Within LDA, Co2CaSiSb (I4mm, No. 107) (under biaxial strain of +2.4% in the (001) plane) is found to have a density of states within about 0.2 eV of the Fermi level of 0.794 states/eV per atom. Within MACE-MPA-0 (machine-learned potential), NiPt3Mn4 (P4/mmm, No. 123) (remark: without LO-TO splitting) is found to have a highest zone-center phonon of 251 cm⁻¹. Within MACE-MPA-0 (machine-learned potential), NiSnF6 (R-3) (-2% uniaxial strain along [0001]) is found to have a lowest optical phonon at the zone centre (negative if imaginary) of 114.8 cm⁻¹. Within PBEsol, NiRh2CoLa2 (C2/m, No. 12) is found to have a density of states within about 0.2 eV of the Fermi level of 0.777 states/eV per atom. Within MS-B86bl, Zr4AlAsN2 (P-6m2) is found to have a computed band gap of 0.0 eV. Within PBEsol, CoIrTiGe (I-4m2, No. 119) (+1% uniaxial deformation along [001]) is found to have a volume of 13 Å³ per atom. Within HSE06, Al2Ga2InP5 (I-4m2, No. 119) is found to have a computed band gap of 2.1 eV. Within PET-MAD-S 1.6 (machine-learned potential), Al2GaAs2Sb (P3m1, No. 156) (remark: without LO-TO splitting) is found to have a highest zone-center phonon of 368 cm⁻¹. Within PET-OMAD-S (machine-learned potential), Zn3Pb2S2Se3 (R3m, No. 160) (at the lattice parameters of Hg2Zn3S2Se3) is found to have a lowest optical phonon at the zone centre (negative if imaginary) of -54.68 cm⁻¹. Within AM05, SnRuZr (P-62m, No. 189) (at the lattice parameters of ZrRuAl) is found to have a magnetic moment of 0.0 μB per atom. AuInSb2 (Cmmm, No. 65) was studied in PET-OMAD-S (machine-learned potential), where its bulk modulus equals 51 GPa. NbSi2C3 (P6_3mc, No. 186) was studied in MS-PBEl, where its density of states within about 0.4 eV of the Fermi level equals 0.314 states/eV per atom. Hf2RhAu3 (P4mm) (+0.5% uniaxial strain along [110]) was studied in LAK, where its computed band gap equals 0.0 eV. Rb4H4TeS3 (Cm, No. 8) was studied in PBEsol, where its volume equals 25 Å³ per atom. Within PBEsol, VBaF6 (R-3m, No. 166) is found to have a formation energy of -3.3 eV per atom. Within LDA, ZnSiSe3 (R-3, No. 148) (remark: doubtful: it relaxed to a cell whose proportions differ from the given one's by over 8%) is found to have an elastic constant C33 of 61.33 GPa, an elastic constant C44 of 10.50 GPa and a Poisson's ratio (Hill average) of 0.327. InN (+1.5% uniaxial deformation along [1-100]) was studied in HSE06, where its computed smallest direct gap equals 0.647 eV. In the lab, unstrained InN (wurtzite, P63mc) shows a band gap of 0.69 eV (0 K). RbK3O2 (P-4m2) was studied in r2SCAN, where its electron effective mass equals 0.40 electron masses. ThAg2K2S4 (C2/m, No. 12) was studied in r2SCAN+D4+SOC, where its formation energy equals -1.4 eV per atom. Within r2SCAN, ordered Sr0.25Ba0.75S (Cmmm, No. 65) is found to have a formation energy of -2.4 eV per atom. TiNb (Fd-3m) was studied in PBEsol, where its density of states within about 0.2 eV of the Fermi level equals 1.942 states/eV per atom, its mean Fermi velocity equals 3.364 10⁵ m/s, its Drude plasma energy (mean over directions) equals 6.563 eV and its resistivity times mean free path, ρλ (mean over directions) equals 4.713 10⁻¹⁶ Ω m². Within HSE06, Cu3InPd2 (P4/mmm, No. 123) is found to have a formation energy of -0.2 eV per atom. Within RS-DDH, 4H-SiC (P63mc) (+4.5% shear strain between [0001] and [1-100]) is found to have a computed smallest direct gap of 4.368 eV. Experimentally, unstrained SiC (3C, F-43m) has a smallest direct gap of 6.0 eV (298 K). CoMnZrGe (F-43m, No. 216) was studied in PBEsol, where its shear modulus (Hill average) equals 86.83 GPa, its Young's modulus (Hill average) equals 227.4 GPa, its elastic constant C11 equals 325.3 GPa, its elastic constant C12 equals 135.7 GPa, its elastic constant C44 equals 81.87 GPa and its Poisson's ratio (Hill average) equals 0.309. Within r2SCAN, MnCd2I6 (P-31m, No. 162) (at the lattice parameters of Ca2MnI6) is found to have a magnetic moment of 0.6 μB per atom. TaInO4 (C2/m, No. 12) was studied in DD-PBE0, where its computed band gap equals 6.0 eV. GaInPSb (P3m1, No. 156) (strained +6.75% in shear between [0001] and [1-100]) was studied in r2SCAN, where its lowest optical phonon at the zone centre (negative if imaginary) equals 46.60 cm⁻¹. PdCsBr3 (C2/m, No. 12) (ε_biax = +4.5% in the (100) plane, all other strains zero) was studied in r2SCAN+D3(BJ)-ATM, where its computed band gap equals 1.5 eV. SnCd4Se3Te2 (R3m, No. 160) was studied in PBEsol, where its lowest optical phonon at the zone centre (negative if imaginary) equals 36.39 cm⁻¹. Within HISS+SOC, double perovskite TaLuBa2O6 is found to have a computed smallest direct gap of 5.823 eV. chalcopyrite ZnGeP2 was studied in r2SCAN, where its computed band gap equals 1.4 eV. When it is measured, the band gap is 2.2 eV (chalcopyrite, 298 K). Within PBEsol, HgYCsBr6 (P312, No. 149) (remark: without LO-TO splitting) is found to have a highest zone-center phonon of 197 cm⁻¹.